| formula | symmetry | system | theory | remark | result |
|---|---|---|---|---|---|
| amorphous multicomponent oxide with In, Ga and Zn cations in a mole ratio of 1:1:4 | - | O atom (of those within 4 Å) whose 1s level changes most at an O vacancy holding one H (charge +1) | r2SCAN ΔSCF | not checked against measurements; a learned potential made the glass; without the cell's charged background, about 0.2 eV higher per unit of positive charge; some sites include a lasting rearrangement of the glass | average O 1s chemical shift from the mean oxygen binding energy in the defect-free film (18 sites) 0.28 eV; E_b(O 1s, lowest of 18 sites) − E_b(O 1s, defect-free film mean) -0.80 eV; E_b(O 1s, highest of 18 sites) − E_b(O 1s, defect-free film mean) 0.91 eV; chemical shift of the O 1s binding energy with respect to its average in the defect-free film, averaged over the 4 O atoms bound to 1 Ga and 3 Zn 0.26 eV; chemical shift of the O 1s binding energy with respect to its average in the defect-free film, averaged over the 4 O atoms bound to 2 In and 2 Zn 0.56 eV |
| amorphous InGaZnO4 generated with a cooling rate of 3 K/ps | - | O atom (of a hydroxyl; neighbours Zn at 2.10 Å (which has 4 O), In at 2.17 Å (5 O), In at 2.65 Å (6 O); H at 0.974 Å; 0.97 Å from the defect) at interstitial H (charge +1; as a hydroxyl; nearest metals Ga at 2.4 Å, Zn at 2.5 Å, In at 2.6 Å, In at 3.1 Å and Zn at 3.1 Å) | HSE06 ΔSCF on r2SCAN geometries | a learned potential made the glass; without the cell's charged background, about 0.2 eV higher per unit of positive charge | O 1s core-level binding energy shift relative to the O average in the defect-free film 1.57 eV |
| gaseous hydroxytrimethylsilane (SiMe3(OH)) | - | O atom (bonded to H and Si), isolated molecule | CCSD(T) with a fixed core hole on r2SCAN+rVV10 geometries | - | shift in O 1s core ionisation energy relative to oxygen attached to 2 H in H2O gas -1.63 eV |
| amorphous Ga-Zn oxide (Ga:Zn = 1:1) | - | O atom (neighbours Ga at 1.84 Å (which has 4 O), Zn at 1.98 Å (4 O), Zn at 2.01 Å (3 O); 2.67 Å from the defect) at an O vacancy holding two H (charge 0; as two H on metals; the missing O was bonded to 1 Ga and 2 Zn; nearest metals Ga at 1.8 Å, Zn at 2.0 Å, Zn at 2.1 Å, Zn at 2.8 Å and Zn at 3.7 Å) | HSE06 ΔSCF on r2SCAN geometries | not checked against measurements; a learned potential made the glass | O 1s core-level binding energy shift relative to the O average in the defect-free film -0.20 eV |
| HfO2/SiO2 on Si0.75Ge0.25(001) pseudomorphically strained to Si | - | O atom (bonded to 2 Si at 1.66 to 1.67 Å with an angle of 166°; 3.3 Å from the defect's centre; 2.8 Å into the amorphous SiO2 from the Si0.75Ge0.25/SiO2 interface at the channel's lower face) at a Si dangling bond (backed by two Ge and one Si) with Sb in place of the Si (charge 0; 0.2 Å into the Si0.75Ge0.25 from the Si0.75Ge0.25/SiO2 interface at the channel's lower face) in a stack | r2SCAN ΔSCF on HSE06 geometries | atoms' shifts narrowly missed their lab check; one small model of the interface; the alloy is an ordered stand-in | XPS binding-energy shift of O 1s from the same atom's defect-free value -0.14 eV |
| non-crystalline In-Ga oxide of metal composition In:Ga = 1:2 | - | O atom (neighbours Ga at 1.86 Å (which has 4 O), Ga at 1.90 Å (5 O), In at 2.07 Å (5 O); 3.8 Å from the defect) at an O vacancy (charge 0; the missing O was bonded to 1 In and 2 Ga; nearest metals Ga at 1.7 Å, In at 1.8 Å, Ga at 2.4 Å, Ga at 3.4 Å and Ga at 3.4 Å) | r2SCAN ΔSCF | not checked against measurements; a learned potential made the glass; it may ionize in a larger cell | O 1s core-level binding energy shift relative to the O average in the defect-free film 0.28 eV |
| interface model of monoclinic HfO2(001) on a-SiO2 | - | O atom (bonded to 3 Hf at 2.02 to 2.09 Å; 2.5 Å from the defect's centre; 3.3 Å into the monoclinic HfO2 from the interface) at an O vacancy (charge -2; 2.5 Å into the monoclinic HfO2 from the interface) in a stack | HSE06 ΔSCF | atoms' shifts narrowly missed their lab check; one small model of the interface | O 1s XPS chemical shift from the mean line inside the monoclinic HfO2 layer of the defect-free stack -0.97 eV |
| SiO2 on the (001) surface of Si0.5Ge0.5 constrained in plane to the silicon lattice | - | O atom (bonded to 2 Si at 1.65 Å with an angle of 127°; 2.5 Å from the defect's centre; 1.4 Å into the Si0.5Ge0.5 from the interface) at interstitial H (charge 0; spin moment 1 μB; 0.6 Å into the amorphous SiO2 from the interface) in a stack | HSE06 ΔSCF | atoms' shifts narrowly missed their lab check; one small model of the interface; the alloy is an ordered stand-in; the mean of any spin-split line; includes a wider rearrangement of the stack; includes this model's interface dipole | O 1s CLS vs. mean BE inside defect-free a-SiO2 -1.34 eV |
| monoclinic zirconia | P21/c, monoclinic | (Ga(Zr)–Ge(Zr)) defect complex, charge -3, atom: O with 1 Ga at 1.93 Å and 2 Zr at 2.13 to 2.16 Å, 1.9 Å from the defect | HSE06 ΔSCF on r2SCAN geometries | such values missed their lab check | O 1s XPS chemical shift vs. the equivalent site in the defect-free crystal -1.18 eV; O 1s BE shift referenced to the mean over O sites in the pristine host -0.93 eV |
| amorphous In-Ga oxide (In:Ga = 1:5) | - | O atom (neighbours Ga at 1.86 Å (which has 5 O), Ga at 1.89 Å (5 O), Ga at 1.91 Å (4 O)), defect-free, quenched sample 6 | r2SCAN ΔSCF | not checked against measurements; a learned potential made the glass | O 1s core-level binding energy shift relative to the O average in the defect-free film 0.46 eV |
| hexagonal lanthanum oxide | - | (Si(La)–Y(La)) defect complex, charge +1, atom: O with 1 Si at 1.68 Å, 1 Y at 2.28 Å and 2 La at 2.46 to 2.47 Å, 1.7 Å from the defect | r2SCAN ΔSCF | such values missed their lab check | O 1s XPS chemical shift vs. the equivalent site in the defect-free crystal 1.48 eV; O 1s BE shift referenced to the mean over O sites in the pristine host 1.61 eV; initial-state term of ΔE_B(O 1s) (defective minus perfect crystal, same site) 0.74 eV; screening contribution to the O 1s binding-energy shift with respect to the corresponding site in the pristine crystal 0.74 eV |
| amorphous Al2O3 on amorphous InGa3Zn2O8 | - | O atom (bonded to 3 Al at 1.78 to 1.83 Å; 4.1 Å from the defect's centre; 2.2 Å into the amorphous Al2O3 from the interface) at Sn on Ga's site with added H (charge 0; 1.1 Å into the amorphous InGa3Zn2O8 from the interface) in a stack | PBEsol ΔSCF on HSE06 geometries | atoms' shifts narrowly missed their lab check; one small model of the interface | XPS binding-energy shift of O 1s from the same atom's defect-free value -0.07 eV; O 1s chemical shift due to initial-state effects, relative to the same atom in the defect-free system -0.12 eV; O 1s ΔBE, final-state part (with defect minus without, same atom) 0.05 eV |
| amorphous In-Ga-Zn oxide (In:Ga:Zn = 4:2:3) | - | O atom (of those within 4 Å) whose 1s level changes most at an O vacancy holding two H (charge 0) | LAK ΔSCF on r2SCAN geometries | not checked against measurements; a learned potential made the glass | average O 1s chemical shift from the mean oxygen binding energy in the defect-free film (6 sites) -0.46 eV; E_b(O 1s, lowest of 6 sites) − E_b(O 1s, defect-free film mean) -0.73 eV; E_b(O 1s, highest of 6 sites) − E_b(O 1s, defect-free film mean) 0.06 eV; 1σ scatter in ΔE_B(O 1s) over 6 sites 0.31 eV |
| amorphous multicomponent oxide with In, Ga and Zn cations in a mole ratio of 5:1:3 | - | O atom (of a hydroxyl; neighbours Zn at 2.09 Å (which has 5 O), In at 2.13 Å (5 O), In at 2.49 Å (5 O); H at 1.002 Å; 1.0 Å from the defect) at interstitial H (charge -1; as a hydroxyl; nearest metals Zn at 2.3 Å, Zn at 2.4 Å, In at 2.5 Å, Zn at 2.7 Å and Ga at 2.8 Å) | r2SCAN ΔSCF | a learned potential made the glass; the structure isn't a minimum in HSE06; it may ionize in a larger cell; metals trap two of the electrons, and in HSE06 such forms are almost never as stable as charge +1; includes a lasting rearrangement of the glass; without the cell's charged background, about 0.2 eV higher per unit of positive charge | O 1s core-level binding energy shift relative to the O average in the defect-free film 1.26 eV |
| SiO2 on the (110) surface of Si0.75Ge0.25 constrained in plane to the silicon lattice | - | O atom (bonded to 2 Si at 1.62 Å with an angle of 128°; 2.2 Å from the defect's centre; 5.3 Å into the amorphous SiO2 from the interface) at a Si dangling bond (backed by three O) with added Cl (charge 0; 4.6 Å into the amorphous SiO2 from the interface) in a stack | PBEsol ΔSCF on HSE06 geometries | atoms' shifts narrowly missed their lab check; one small model of the interface | XPS binding-energy shift of O 1s from the same atom's defect-free value 0.18 eV; O 1s chemical shift due to initial-state effects, relative to the same atom in the defect-free system 0.19 eV; O 1s ΔBE, final-state part (with defect minus without, same atom) -0.01 eV |
| 4H-silicon carbide | - | (Cl(C)–O(i)) defect complex, 4H polytype, charge -1, on the C site with 4 Si at 1.89 Å, atom: O with 3 Si at 1.69 to 1.95 Å, part of the defect | PBEsol ΔSCF on r2SCAN geometries | such values missed their lab check; less sure, as charge may have moved towards the hole | O 1s binding energy minus that of oxygen substituting for carbon in charge state +2 -3.59 eV |
| α-alumina | - | (La(Al)–O(i)) defect complex, charge 0, atom: O with 1 O at 1.44 Å, 1 Al at 1.73 Å and 1 La at 2.37 Å, part of the defect | r2SCAN ΔSCF | such values missed their lab check | O 1s core-level shift relative to the perfect crystal 0.79 eV; O 1s initial-state CLS vs. defect-free bulk 0.93 eV; final-state term of the O 1s CLS (referenced to the defect-free bulk) -0.14 eV |
| nitrided Si(001)/SiO2 stack | - | added O atom (bonded to 1 H at 0.96 Å and 1 Si at 1.69 Å with an angle of 110°; 0.9 Å into the Si from the interface) at a regular Si-Si bond with added H and OH (charge 0; 1.0 Å into the Si from the interface) in a stack | r2SCAN ΔSCF on HSE06 geometries | atoms' shifts narrowly missed their lab check; one small model of the interface; includes this model's interface dipole | O 1s CLS vs. mean BE inside defect-free a-SiO2 -0.39 eV |
| hydroxylated wurtzite ZnO(0001) with a bridging OH density of 5.6 × 10¹⁴ cm⁻² | - | O atom (in C2H7InNO; bonded to H and In) of the adsorbed product of the step O-In(NMe2)2* + H2O → O-In(NMe2)(OH)* + HNMe2 (earlier: In(NMe2)3 monomer binds at O-H and loses NMe2 as HNMe2), adsorbed at a surface density of 0.92 × 10¹⁴ per cm² | PBEsol ΔSCF on r2SCAN+rVV10 geometries | not checked against measurements; the slab has an unscreened polarization field; the product may have lower forms | shift in O 1s core ionisation energy relative to oxygen attached to 2 H in H2O gas -5.73 eV |
| amorphous Al2O3 on amorphous In3GaZn2O8 | - | O atom (bonded to 3 Al at 1.74 to 1.79 Å; 2.3 Å from the defect's centre; 5.2 Å into the amorphous Al2O3 from the interface) at an O vacancy (charge 0; 4.2 Å into the amorphous Al2O3 from the interface) in a stack | PBEsol ΔSCF on HSE06 geometries | atoms' shifts narrowly missed their lab check; one small model of the interface | O 1s CLS vs. mean BE inside defect-free a-Al2O3 0.07 eV; O 1s ΔBE (initial-state part, ref. mean BE inside a-Al2O3 without the defect) 0.16 eV; O 1s CLS, screening part (ref. mean line inside defect-free a-Al2O3) -0.09 eV |
| indium phosphide (InP) | - | (O(P)–Sn(In)) defect complex, charge 0, atom: O with 3 In at 2.17 Å, part of the defect | r2SCAN ΔSCF | such values missed their lab check; one k-point can split like atoms by about 0.3 eV | O 1s binding energy minus that of oxygen substituting for phosphorus in charge state +1 -1.10 eV; initial-state contribution to the O 1s core-level shift relative to substitutional O on the P site in charge state +1 -1.38 eV; core-hole screening contribution to the O 1s binding-energy shift with respect to substitutional O_P with charge +1 0.28 eV |
| amorphous In-Ga-Zn oxide (In:Ga:Zn = 10:1:1) | - | O atom (neighbours Ga at 1.89 Å (which has 3 O), In at 2.14 Å (5 O), In at 2.29 Å (5 O), In at 2.29 Å (6 O); 2.27 Å from the defect) at an O vacancy (charge 0; the missing O was bonded to 2 In and 1 Ga; nearest metals Ga at 1.5 Å, In at 1.6 Å, In at 2.3 Å, In at 3.2 Å and In at 3.5 Å) | LAK ΔSCF on r2SCAN geometries | not checked against measurements; a learned potential made the glass | O 1s core-level binding energy shift relative to the O average in the defect-free film 0.63 eV |
| amorphous multicomponent oxide with In, Ga and Zn cations in a mole ratio of 1:4:1 | - | O atom (neighbours Ga at 1.84 Å (which has 4 O), Ga at 1.96 Å (5 O), In at 2.11 Å (5 O)), quenched sample no. 3, free of defects | LAK ΔSCF on r2SCAN geometries | not checked against measurements; a learned potential made the glass | O 1s core-level binding energy shift relative to the O average in the defect-free film -0.36 eV |
| 4H-SiC substrate with its polar faces covered by nitrided SiO2 | - | O atom (bonded to 2 Si at 1.65 Å with an angle of 134°; 1.5 Å from the defect's centre; 0.9 Å into the amorphous SiO2 from the interface at the Si face (0001) of 4H-SiC) at an O vacancy with added H (charge 0; spin moment 1 μB; 1.6 Å into the amorphous SiO2 from the interface at the Si face (0001) of 4H-SiC) in a stack | HSE06 ΔSCF | atoms' shifts narrowly missed their lab check; one small model of the interface; the mean of any spin-split line; a lower structure may be missing | O 1s CLS vs. mean BE inside defect-free a-SiO2 -0.74 eV |